Computed values

DFT (LDA) run on KNaMnH6 (space group F-43m, #216) finished: highest zone-center phonon frequency of the computed cell = 1742 1/cm, maximum atom-resolved spin moment = 2.942 μB
DFT-PBEsol run on Cs2Rb4Au6SbAs3 (space group Pm, #6) finished: mean nearest-neighbour (NN) distance of antimony for a coordination number of 3 = 2.643 Å, mean nearest-neighbour (NN) distance of arsenic for a coordination number of 3 = 2.510 Å